Formula, System, Theory, Remark, Quadrupole coupling C_Q of ⁷¹Ga [MHz]
amorphous InGaZnO4 (cooled at 3 K/ps), "Ga atom (bonded to 4 O at 1.82 to 1.90 Å), defect-free, quenched sample 3", HSE06 on r2SCAN geometries, such values missed their lab check; a learned potential made the glass, 19.7